compound & space group & functional & remark & top zone-centre optical mode [cm-1] \\
\hline
Ga$_{2}$Si$_{2}$O$_{7}$ & P2$_{1}$/c, #14 & r2SCAN & without LO-TO splitting & 1197 \\
Mo$_{3}$W & R$\bar{3}$m, #166 & r2SCAN & without LO-TO splitting & 274 \\
BaYCoMnO5 & Cm & r²SCAN+U & without LO-TO splitting & 540 \\
MgPbO$_{3}$ & R3c, #161 & r2SCAN & without LO-TO splitting & 585 \\